DFT results

| compound | system | method | remark | result |
|---|---|---|---|---|
| W_2 on Ge(100)-(2×1) fully terminated by H at one H per dimer atom | lowest-energy structure found, surface reactions included | DFT (PBEsol) | the same calculation in r2SCAN+rVV10 missed its lab check; it reacts with the surface, and a lower structure may well be missing | E_b = [n E_adatom/slab − E_cluster/slab − (n − 1) E_slab]/n 1.09 eV; per-atom energy with the bulk metal as zero 2.43 eV; E_b = (E_slab + n E_atom − E_cluster/slab)/n 6.71 eV |
| Ag5/4H-SiC(0001):H (one H on each top-layer Si) | lowest-lying isomer found, unreacted with the support | rev-vdW-DF2 | the same calculation in r2SCAN+rVV10 missed its lab check; a cluster changed between flat and heaped in this method; the flat form isn't level | E_b = [n E_adatom/slab − E_cluster/slab − (n − 1) E_slab]/n 1.16 eV; binding energy of one atom to the rest of the adsorbed cluster, relative to an isolated adatom (positive if bound) 1.37 eV; per-atom energy with the bulk metal as zero 1.36 eV; E_b = (E_slab + n E_atom − E_cluster/slab)/n 1.41 eV; reaction energy for dissociation into adsorbed fragments of 3 and 2 atoms 1.45 eV |
| 5-atom antimony cluster on the (111) surface of silicon, each top Si atom capped by one H | lowest-lying isomer found, unreacted with the support | rev-vdW-DF2 | the same calculation in r2SCAN+rVV10 missed its lab check; rests on an intact structure that is metastable against reacting with the surface | E_b = [n E_adatom/slab − E_cluster/slab − (n − 1) E_slab]/n 2.18 eV; binding energy of one atom to the rest of the adsorbed cluster, relative to an isolated adatom (positive if bound) 1.61 eV; E_b = (E_slab + n E_atom − E_cluster/slab)/n 2.38 eV; reaction energy for dissociation into adsorbed fragments of 3 and 2 atoms 2.22 eV |
| a 3-atom Sb cluster on TiN(111), with a full layer of NH in the places of the next N | lowest form found, unreacted with the surface | RPBE | the same calculation in r2SCAN+rVV10 missed its lab check; an idealized termination | E_b = [n E_adatom/slab − E_cluster/slab − (n − 1) E_slab]/n 1.59 eV; binding energy of one atom to the rest of the adsorbed cluster, relative to an isolated adatom (positive if bound) 2.08 eV; E_b = (E_slab + n E_atom − E_cluster/slab)/n 1.73 eV |
| 2-atom gold cluster adsorbed on θ-TaN(0001) whose next N sites are all filled by NH | lowest-lying isomer found, unreacted with the support | DFT (PBEsol) | the same calculation in r2SCAN+rVV10 missed its lab check; an idealized termination | E_b = [n E_adatom/slab − E_cluster/slab − (n − 1) E_slab]/n 0.56 eV; binding energy of one atom to the rest of the adsorbed cluster, relative to an isolated adatom (positive if bound) 1.12 eV; per-atom energy with the bulk metal as zero 1.81 eV; E_b = (E_slab + n E_atom − E_cluster/slab)/n 1.92 eV |
| Cu_2/W2N(001), tetragonal β-Mo2N prototype, unterminated | lowest-lying isomer found, unreacted with the support | DFT (PBEsol) | the same calculation in r2SCAN+rVV10 missed its lab check; the surface is metastable, as it has a lower form | E_b = [n E_adatom/slab − E_cluster/slab − (n − 1) E_slab]/n -0.33 eV; binding energy of one atom to the rest of the adsorbed cluster, relative to an isolated adatom (positive if bound) -0.66 eV; per-atom energy with the bulk metal as zero 0.50 eV; E_b = (E_slab + n E_atom − E_cluster/slab)/n 3.58 eV |
| 6-atom In nanocluster on ML h-BN | lowest-lying isomer found, unreacted with the support | DFT (PBEsol) | the same calculation in r2SCAN+rVV10 missed its lab check | E_b = [n E_adatom/slab − E_cluster/slab − (n − 1) E_slab]/n 1.54 eV; binding energy of one atom to the rest of the adsorbed cluster, relative to an isolated adatom (positive if bound) 2.52 eV; E_b = (E_slab + n E_atom − E_cluster/slab)/n 1.76 eV; reaction energy for dissociation into adsorbed fragments of 4 and 2 atoms 2.96 eV; reaction energy for dissociation into adsorbed fragments of 3 and 3 atoms 3.54 eV |
| a 6-atom Ag cluster on α-cristobalite SiO2(101) with 4.9 F per nm² | lowest form found, unreacted with the surface | HSE06+D3(BJ)//r²SCAN+rVV10 | the same calculation in r2SCAN+rVV10 missed its lab check | E_b = [n E_adatom/slab − E_cluster/slab − (n − 1) E_slab]/n 1.27 eV; E_b = (E_slab + n E_atom − E_cluster/slab)/n 1.52 eV; reaction energy for dissociation into adsorbed fragments of 4 and 2 atoms 2.05 eV |
| Ta_6 cluster on the clean m-HfO2(-111) surface | lowest-lying isomer found, unreacted with the support | rev-vdW-DF2 | the same calculation in r2SCAN+rVV10 missed its lab check; rests on an intact structure that is metastable against reacting with the surface | E_b = [n E_adatom/slab − E_cluster/slab − (n − 1) E_slab]/n 2.57 eV; binding energy of one atom to the rest of the adsorbed cluster, relative to an isolated adatom (positive if bound) 2.67 eV; reaction energy for dissociation into adsorbed fragments of 4 and 2 atoms 3.75 eV |
| Al_4 adsorbed on pristine β-Si3N4(0001) | lowest-lying isomer found, unreacted with the support | HSE06+D3(BJ)//r²SCAN+rVV10 | the same calculation in r2SCAN+rVV10 missed its lab check; the program warned about an electronic state; the surface is metastable, as it has a lower form | E_b = [n E_adatom/slab − E_cluster/slab − (n − 1) E_slab]/n -0.56 eV |
| Au5 cluster on Ag(111) | lowest-lying isomer found, unreacted with the support | r²SCAN+rVV10 | this method missed its lab check; a larger cell may hold a lower, longer shape | E_b = [n E_adatom/slab − E_cluster/slab − (n − 1) E_slab]/n 0.27 eV; binding energy of one atom to the rest of the adsorbed cluster, relative to an isolated adatom (positive if bound) 0.48 eV; per-atom energy with the bulk metal as zero 0.45 eV; E_b = (E_slab + n E_atom − E_cluster/slab)/n 3.37 eV; reaction energy for dissociation into adsorbed fragments of 3 and 2 atoms 0.67 eV |
| Ir6 cluster on Mo(110) | lowest-lying isomer found, unreacted with the support | RPBE | the same calculation in r2SCAN+rVV10 missed its lab check | E_b = [n E_adatom/slab − E_cluster/slab − (n − 1) E_slab]/n 0.17 eV; binding energy of one atom to the rest of the adsorbed cluster, relative to an isolated adatom (positive if bound) 0.22 eV; per-atom energy with the bulk metal as zero -0.33 eV; E_b = (E_slab + n E_atom − E_cluster/slab)/n 6.86 eV; reaction energy for dissociation into adsorbed fragments of 4 and 2 atoms 0.58 eV; reaction energy for dissociation into adsorbed fragments of 3 and 3 atoms 0.62 eV |
| Ni5 cluster on Cu(111) | lowest-lying isomer found, unreacted with the support | RPBE | the same calculation in r2SCAN+rVV10 missed its lab check | E_b = [n E_adatom/slab − E_cluster/slab − (n − 1) E_slab]/n 0.63 eV; binding energy of one atom to the rest of the adsorbed cluster, relative to an isolated adatom (positive if bound) 0.93 eV; per-atom energy with the bulk metal as zero 0.92 eV; E_b = (E_slab + n E_atom − E_cluster/slab)/n 3.21 eV; reaction energy for dissociation into adsorbed fragments of 3 and 2 atoms 1.14 eV |
| a 2-atom Mn cluster on bare GaN(10-10) | lowest form found, unreacted with the surface | DFT (PBEsol) | the same calculation in r2SCAN+rVV10 missed its lab check; a cluster changed between flat and heaped in this method | E_b = [n E_adatom/slab − E_cluster/slab − (n − 1) E_slab]/n 0.28 eV; binding energy of one atom to the rest of the adsorbed cluster, relative to an isolated adatom (positive if bound) 0.57 eV; E_b = (E_slab + n E_atom − E_cluster/slab)/n 2.80 eV |
| Cu2 cluster on Ru(0001) | lowest-lying isomer found, unreacted with the support | DFT (PBEsol) | the same calculation in r2SCAN+rVV10 missed its lab check | E_b = [n E_adatom/slab − E_cluster/slab − (n − 1) E_slab]/n 0.10 eV; binding energy of one atom to the rest of the adsorbed cluster, relative to an isolated adatom (positive if bound) 0.20 eV; per-atom energy with the bulk metal as zero 0.35 eV; E_b = (E_slab + n E_atom − E_cluster/slab)/n 3.72 eV |
| a 2-atom Ir cluster on bare β-Mo2N(001) | lowest form found, unreacted with the surface | RPBE | the same calculation in r2SCAN+rVV10 missed its lab check; rests on an intact structure that is metastable against reacting with the surface | E_b = [n E_adatom/slab − E_cluster/slab − (n − 1) E_slab]/n -0.50 eV; binding energy of one atom to the rest of the adsorbed cluster, relative to an isolated adatom (positive if bound) -1.00 eV; per-atom energy with the bulk metal as zero 1.37 eV; E_b = (E_slab + n E_atom − E_cluster/slab)/n 5.16 eV |